Crystal	Space group	Case	Method	Result	experiment
C16 Zr2Ni	I4/mcm	-	BLYP	calculated electronic band gap 0.00 eV	band gap 0 eV (a metal, no gap)
PbCd4SeTe4	I4/mmm, #139	on the lattice of PbSn4SeTe4	r2SCAN	lowest zone-centre optic mode frequency (negative when imaginary) -44.47 cm^-1	-
AuInS2	P42/m	-	MACE-MPA-0 (machine-learned potential)	ΔHf -0.38 eV per atom	-
GaAlNP	R3m, #160	+1% biaxial strain in the (0001) plane	r2SCAN	lowest zone-centre optic mode frequency (negative when imaginary) 133.3 cm^-1	-